TaNb3Co12 in Im-3m by MS1 (remark: doubtful: it includes the strain energy of another functional's geometry) -> ΔE_mix vs. Pm-3m TaCo3 and Pm-3m NbCo3 0.381 meV per atom